Simulation summary

Within DFT-r2SCAN, Cl at the S position in manganous sulfide (#36) (1 in every 16 substituted) (remark: doubtful) is found to have a total magnetization of the cell of 0.163 μB and a max. atomic spin moment m_s of 4.181 μB. Within HISS+SOC, a (010)-oriented PbSnS2 surface (#12) (film thickness 16.4 Å) (remark: doubtful: the cells may differ in a second way, such as a distortion that only some of them made, so their differences needn't come from the stated change) is found to have a VBM depth below vacuum of 4.88 eV. Within MEAM (force field), a (110)-oriented Fe3Co2 surface (#123) (film thickness 5.9 Å) is found to have a surface energy σ of 2.43 J/m2. The (101) surface of Nb2Co (I4/mcm) (7.7 Å film) was studied in DFT-r2SCAN, where its mean NN distance equals 2.463 angstrom, its film thickness measured between the outermost atomic centers equals 6.192 angstrom and its shortest nearest-neighbor distance equals 2.388 angstrom. Within DFT-PBEsol, Zn at the In position (next to 2 In and 10 Ir) in Ir5In3 (#65) (with 8.33% zinc) is found to have a DOS near E_F (about ±0.4 eV) of 0.930 states/eV per atom. Cd substituting for In (site 2 of 2) in Mg12PtIn3 (P4/mmm) (1 in 6) was studied in optB86b-vdW (remark: doubtful: it includes the strain energy of another functional's geometry), where its energy of substitution equals 0.08 eV. Within SevenNet-l3i5+D3(BJ) (machine-learned potential), InGa2AlS6 (#15) is found to have a lowest optical-branch frequency at the BZ center (negative for an imaginary mode) of 52.00 cm-1. K substituting for La in tetragonal LaVO4 (I41/amd) (1 in 6) was studied in DFT-PBEsol, where its energy of substitution equals 10.05 eV.